Compound, Case, Theory, Remark, Gibbs free energy of the product complex relative to the separated reactants at 25 °C [kJ/mol]
HF2⁻-mediated Si–Ge bond scission in the SiGe model cluster SiH2(GeH3)-GeH3 in water, "no additional explicit waters, 1 M etchant, associative pathway", ωB97M-V/C-PCM//B3LYP-D4, "this method missed its lab check; with so few waters the separated reactants lie too high, so the etchant seems too reactive", -68.4
the aqueous cleavage of the Si-Ge bond of SiF3-Ge(SiH3)3 (a cluster model of SiGe) by HF2⁻, "3 further explicit waters, etchant at 1 mol/L, associative path", PBE0-D3(BJ)/SMD//B3LYP-D4, this method missed its lab check, -101.5
HF-mediated Si–N bond scission in the SiCN model cluster SiF3-N(CH3)2 in water, "explicit solvation by 3 further H2O, 1 mol dm⁻³ etchant, by an associative mechanism", ωB97M-V/C-PCM//B3LYP-D4, this method missed its lab check, -115.9
H3O⁺-assisted Si–O bond scission of Si(OH)F2-OH by aqueous HF, "associative mechanism, 3 additional explicit waters, preformed etchant complex at 1 mol/L", r2SCAN-D4/SMD//B3LYP-D4, this method missed its lab check, 9.4
Si-O bond breaking by F⁻(aq) in SiO2 modeled as a SiF3-OSiH3 cluster, "explicit solvation by 4 further H2O, 1 mol dm⁻³ etchant, by an associative mechanism", LC-ωPBE-D3(BJ)/SMD//B3LYP-D4, this method missed its lab check, -21.2
wet-etch step in which aqueous OH⁻ and N(CH3)4⁺ together break the Ge-Si bond of the SiGe model GeH(OH)2-SiH3, "associative mechanism, 3 additional explicit waters, preformed etchant complex at 1 mol/L", LC-ωPBE-D3(BJ)/SMD//B3LYP-D4, this method missed its lab check, -19.2
the aqueous cleavage of the Ge-O bond of Ge(GeH3)3-OH (a cluster model of germanium) by F⁻, "3 further explicit waters, etchant at 1 mol/L, associative path", ωB97M-V/C-PCM//B3LYP-D4, this method missed its lab check, 75.0
"hydrolytic cleavage of the Si-O linkage of Si(C3H7)(OH)2-OSiH3 by water, assisted by H3PO4(aq) (cluster model, low-k film or silane monolayer)", "explicit solvation by 3 further H2O, 1 mol dm⁻³ etchant, by an associative mechanism", ωB97M-V/SMD//B3LYP-D4, this method missed its lab check, 31.5
Si–Si bond cleavage in the silicon cluster model Si(OH)3-Si(OH)3 by HF in water, "explicit solvation by 3 further H2O, 1 mol dm⁻³ etchant, by an associative mechanism", ωB97M-V/SMD//B3LYP-D4, this method missed its lab check, -136.9
Si–N bond cleavage in Si(NH2)3-NH2 (silicon nitride cluster model) via acid hydrolysis with aqueous H3O⁺, "+1 explicit H2O, [etchant] = 1 M, associative route", LC-ωPBE-D3(BJ)/SMD//B3LYP-D4, "this method missed its lab check; with so few waters the separated reactants lie too high, so the etchant seems too reactive", -164.1
Ge–Ge bond scission by HF2⁻ in water for the germanium model cluster Ge(GeH3)(OH)2–GeH3, "explicit solvation by 4 further H2O, 1 mol dm⁻³ etchant, by an associative mechanism", LC-ωPBE-D3(BJ)/SMD//B3LYP-D4, this method missed its lab check, 14.5
HF2⁻/NH4⁺-driven aqueous cleavage of the Si-N bond in the SiO_xN_y model cluster Si(OSiH3)3-NHSiH3, "associative mechanism, 3 additional explicit waters, preformed etchant complex at 1 mol/L", LC-ωPBE-D3(BJ)/SMD//B3LYP-D4, this method missed its lab check, -17.2
"the aqueous cleavage of the Si-Si bond of Si(OH)F-Si on an edge of a ten-atom cage cut from silicon and capped with H, as on a (100) face (a cluster model of silicon) by NH2O⁻", "3 further explicit waters, etchant at 1 mol/L, associative path", ωB97M-V/C-PCM//B3LYP-D4, this method missed its lab check, -114.0
splitting of the silicon model compound Si(SiH3)2(OH)-SiH3 at the Si-Si bond by the OH⁻ anion in water, "no additional explicit waters, 1 M etchant, associative pathway", r2SCAN-D4/SMD//B3LYP-D4, "this method missed its lab check; with so few waters the separated reactants lie too high, so the etchant seems too reactive", -122.9
HF-mediated Si–O bond scission in the SiO2 model cluster SiF3-OSiF3 in water, "explicit solvation by 3 further H2O, 1 mol dm⁻³ etchant, by an associative mechanism", r2SCAN-D4/SMD//B3LYP-D4, this method missed its lab check, -11.3
aqueous acid attack by H3O⁺ on cluster-modeled low-k organosilicate (Si(CH3)3-OH) with hydrolytic Si-O bond rupture, "with 3 extra water molecules treated explicitly, 1 mol L⁻¹ etchant, direct pathway involving no adduct", r2SCAN-D4/SMD//B3LYP-D4, "this method missed its lab check; a structure keeps a stray imaginary mode; probably too high, as the hydronium must stay beside the bond", 22.6
the aqueous cleavage of the Si-Si bond of Si(OH)F2-SiH3 (a cluster model of silicon) by HF, "3 further explicit waters, etchant at 1 mol/L, associative path", ωB97M-V/C-PCM//B3LYP-D4, this method missed its lab check, -91.7
Si-N cleavage by aqueous HO2⁻ (O-O bond preserved) in a Si(CH2SiH3)(OH)2-NHSiH3 cluster representing SiCN, "explicit solvation by 3 further H2O, 1 mol dm⁻³ etchant, by an associative mechanism", ωB97M-V/SMD//B3LYP-D4, this method missed its lab check, -16.8
"cleavage of the Si–F bond by water, assisted by HF, in the Si(SiH3)3–F cluster model of halogen-etched silicon in aqueous solution", "explicit solvation by 3 further H2O, 1 mol dm⁻³ etchant, by an associative mechanism", LC-ωPBE-D3(BJ)/SMD//B3LYP-D4, this method missed its lab check, 32.1
the aqueous cleavage of the Si-N bond of SiCl(OH)2-NHSiH3 (a cluster model of nitride with leftover Cl) by H2F3⁻, "3 further explicit waters, etchant at 1 mol/L, associative path", LC-ωPBE-D3(BJ)/SMD//B3LYP-D4, this method missed its lab check, -30.9
the aqueous cleavage of the Zr-O bond of Zr(OH)3-OZr(OH)3 (a cluster model of ZrO2) by HF, "no further explicit waters, etchant at 1 mol/L, a path on which the metal first binds the new group", ωB97M-V/SMD//B3LYP-D4, "this method missed its lab check; includes the metal's uptake of water; the metal may hold too few waters; forms with a further bridge, which can be much lower, were left out", -20.8